Calculated properties

We ran r²SCAN-L on LuPtGe3 in I4mm and found that its electronic DOS in a window of about ±0.2 eV centered on the Fermi energy is 0.295 states/eV per atom.
We ran HSEsol+SOC on the Ti-Hf-Nb-Ru compound Ti2HfNbRu4 in P4/mmm and found that its electronic DOS in a window of about ±0.2 eV centered on the Fermi energy is 0.280 states/eV per atom.
When the Rh-Cd compound Rh3Cd in P63/mmc is calculated with DFT (PBEsol) (remark: doubtful), the electronic DOS in a window of about ±0.2 eV centered on the Fermi energy is 1.424 states/eV per atom.
When strontium aluminum germanide (Sr2Al3Ge) in P-6m2 is calculated with DFT (PBEsol), the electronic DOS in a window of about ±0.2 eV centered on the Fermi energy is 0.507 states/eV per atom, the intraband plasma frequency ωp (isotropic average) is 3.614 eV, the free-carrier plasma energy in the ab plane is 4.284 eV, the ωp ∥ c is 1.569 eV, the ρ × λ (directional average) is 20.59 10⁻¹⁶ Ω m² and the basal-plane resistivity scaling figure of merit (ρ0λ) is 14.79 10⁻¹⁶ Ω m².
When In2GaBBi2Sb2 in Pmm2 is calculated with HSE06 hybrid DFT, the electronic DOS in a window of about ±0.2 eV centered on the Fermi energy is 0.042 states/eV per atom.
When the Mg-Zn-Cu compound Mg3Zn2Cu in Cmmm (lattice parameters set to Mg3Au2Cu values) is calculated with v2-sregTM, the electronic DOS in a window of about ±0.2 eV centered on the Fermi energy is 0.298 states/eV per atom.
We ran WC on CdPdAu6 in I4/mmm (at 4 GPa) (remark: doubtful) and found that its electronic DOS in a window of about ±0.2 eV centered on the Fermi energy is 0.307 states/eV per atom.
When the Ta-Cu compound TaCu3 in Pm-3m (lattice parameters set to VCu3 values) is calculated with rVV10, the electronic DOS in a window of about ±0.2 eV centered on the Fermi energy is 1.452 states/eV per atom and the mean Fermi velocity ⟨vF⟩ is 2.439 10⁵ m/s.